Calculated properties

formula & space group & case & method & result & experiment \\
\hline
In3GaAl2Sb6 & Cm & neutral Sb vacancy (site 6 of 6), 36-atom cell & r²SCAN & calculated largest eigenvalue gap in the neighborhood of the Fermi level 0.393 eV; calculated E_gap (HOMO-LUMO) 0.000 eV & - \\
InGa4AlP6 & P3m1 & Fe substituting for Ga (site 1 of 4), 1 in 12 & PBE0 & calculated largest eigenvalue gap in the neighborhood of the Fermi level 1.557 eV; calculated E_gap (HOMO-LUMO) 1.557 eV; total magnetization of the cell 5 Bohr magnetons; max. atomic spin moment m_s 3.742 Bohr magnetons & - \\
indium gallium aluminum arsenide (InGa2Al2As5) & No. 44 & neutral gallium vacancy defect (Vac_Ga) (site 2 of 2), calculated in a cell of 30 atoms & revTPSS & calculated largest eigenvalue gap in the neighborhood of the Fermi level 0.940 eV; calculated E_gap (HOMO-LUMO) 0.000 eV & - \\
zinc-blende GaP & No. 216 & neutral oxygen interstitial (O_i), calculated in a cell of 32 atoms & HSE06@PBE & calculated largest eigenvalue gap in the neighborhood of the Fermi level 2.049 eV; calculated E_gap (HOMO-LUMO) 2.049 eV & undoped GaP (F-43m): band gap 2.24 eV (300 K) \\